Simulation summary

We ran DFT-r2SCAN on a dilute Ni dopant in gamma′-Cu3Al and found that its dissolution energy of nickel is -0.40 eV, its E_sol(Ni) at the solubility limit is 0.30 eV, its change in supercell volume due to one Ni atom is -1.7 Å3 and its solute–vacancy binding energy of nickel is -0.01 eV. When the (0001) face of As2SeS2 (space group No. 166) is calculated with r2SCAN+rVV10, the IP is 5.88 eV. We ran DFT-r2SCAN on the (100) surface of Ba6In7O16 (space group I-43d) and found that its surface energy is 0.56 J m-2. When Y2O2(O2) (space group C2/m) is calculated with r2SCAN+rVV10, the crystal density is 5.24 g/cc, the energy above the convex hull of competing phases is -15 meV atom⁻¹ and the cohesive energy E_c is 6.62 eV atom⁻¹. When CeTh2B6C3 (space group No. 166) is calculated with DFT-r2SCAN, the elastic shear modulus is 127 GPa and the Young's modulus is 304 GPa. When SeF4 (space group No. 19) is calculated with r2SCAN+rVV10, the elastic shear modulus is 4 GPa and the Young's modulus is 11 GPa. When LiCaNi2Ge2 (lithium calcium nickel germanide) (space group No. 164) is calculated with DFT-r2SCAN, the total magnetic moment per atom is 0.00 μB/atom. When the point defect K_{i} in ordered Hg0.75Zn0.25S (space group No. 215) is calculated with a hydrogen-like model (on r2SCAN+rVV10's band mass) (remark: a hydrogen-like estimate), the depth of the donor charge transition level from the CBM is 0.00 eV and the distance of the deepest charge transition level from the closer band edge is 0.00 eV. We ran DFT-PBEsol on the (331) surface of Li2RhGa (space group F-43m) and found that its surface energy is 1.16 J m-2. We ran the study of doping limits (r2SCAN, against HSE06's band edges) on K4Zr5O12 (potassium zirconium oxide) (space group No. 164) and found that its E_C − E_F at the n-type doping limit is -0.19 eV and its p-type doping limit relative to the valence band maximum is 0.76 eV. When Hf4Zr6Ga3Sb3 (hafnium zirconium gallium antimonide) (space group No. 189) is calculated with DFT-PBEsol, the calculated bandgap energy is 0.00 eV. When rock-salt CsF (space group Fm-3m) is calculated with DFT-r2SCAN, the crystal density is 4.65 g/cc and the cohesive energy E_c is 3.64 eV atom⁻¹. Measurements on CsF (Fm-3m) find a density of 4.64 g/cm³ (single crystal) and a cohesive energy of 711 kJ/mol, or 3.68 eV per atom (heats of formation). We ran DFT-r2SCAN on parakeldyshite (Na2ZrSi2O7) (space group P-1) and found that its crystal density is 3.41 g/cc, its energy above the convex hull of competing phases is -8 meV atom⁻¹ and its cohesive energy E_c is 6.08 eV atom⁻¹. When Na2ZrSi2O7 (P-1) is measured, the density is 3.39 g/cm³ (parakeldyshite, single crystal). We ran DFT-r2SCAN on BiSc7In8Se16 (bismuth scandium indium selenide) (space group No. 12) (remark: without spin-orbit coupling) and found that its calculated bandgap energy is 0.25 eV. When ordered Hf0.5Zr1.5N (space group No. 164) is calculated with DFT-PBEsol, the K_0 is 161 GPa. When Y3Fe2Ge7 (space group C2/m) is calculated with DFT-r2SCAN, the K_0 is 86 GPa. When Ba3Fe3TaSi2O14 (space group P321) is calculated with r2SCAN+U (remark: the magnetic order is undecided), the highest magnetic moment on any atom is 3.81 Bohr magnetons, the saturation magnetisation μ_0M_s is 0.17 T and the energy of the lowest non-ferromagnetic order relative to the ferromagnetic state is -20 meV per magnetic atom. When the (100) face of ZrTa2Al4 intermetallic (space group No. 139) is calculated with DFT-r2SCAN, the surface energy is 2.10 J m-2. We ran DFT-r2SCAN on YCu6O8I (space group No. 225) and found that its calculated bandgap energy is 0.00 eV. When ScCoGe (scandium cobalt germanide) (space group No. 189) is calculated with DFT-r2SCAN, the atomic volume is 15.6 Å³ per atom. When pyrite-type MgO2 is calculated with DFT-r2SCAN (remark: without LO-TO splitting), the highest Γ-point phonon frequency is 909 cm-1. When the (150) surface of RbTb2Ag3Te5 (space group Cmcm) is calculated with r2SCAN+rVV10, the surface energy is 0.45 J m-2. We ran DFT-HSE06 on SrZn7O8 (space group Cm) and found that its calculated bandgap energy is 2.69 eV. We ran DFT-r2SCAN on URuGa intermetallic (space group No. 189) and found that its crystal elongation from the Wulff construction is 1.03, its equilibrium crystal shape (ECS) flatness is 1, its percentage area of the main crystallographic form in the equilibrium habit is 40 %, its mean surface energy of the equilibrium morphology is 1.39 J m-2, its E_f of a 5 nm nanoparticle is -0.258 eV atom⁻¹ and its particle sphericity from the Wulff construction is 0.96. When SD-Li2PO2N is calculated with DFT-HSE06, the calculated bandgap energy is 7.65 eV. We ran DFT-r2SCAN on interstitial Co in Ti4N5 (space group I4/m) and found that its interstitial cobalt binding energy is 0.42 eV, its volume change on inserting one Co atom is 2.1 Å3 and its Co-induced change in net cell magnetic moment (one atom added) is 2.98 Bohr magnetons. We ran r2SCAN, at 300 K with vibrations on Hf4Sn2CN (space group No. 164) and found that its phonon-corrected volume V at room temperature from the r2SCAN meta-GGA is 17.11 Å³ per atom. When the (10-10) face of Zr3Ta2Ga3 intermetallic (space group No. 193) is calculated with DFT-r2SCAN, the DFT-r2SCAN adsorption energy of atomic fluorine is -2.947 eV. When SrCuF4 (strontium copper fluoride) (space group No. 140) is calculated with r2SCAN+U (on a learned potential's structures, which DFT didn't relax again where its forces were small, with any size correction from that potential's own relaxations), the 3D percolation barrier for vacancy-mediated F migration is 0.837 eV. When the (100) face of CsBi4Se7 (cesium bismuth selenide) (space group No. 12) is calculated with DFT-r2SCAN (remark: may be polar), the surface energy is 0.27 J m-2. We ran r2SCAN+U on Y2MoO6 (yttrium molybdenum oxide) (space group No. 19) and found that its crystal density is 5.30 g/cc and its energy above the convex hull of competing phases is 34 meV atom⁻¹. When the (212) surface of HfRh2Au (space group P4/mmm) is calculated with DFT-r2SCAN, the surface energy is 2.23 J m-2.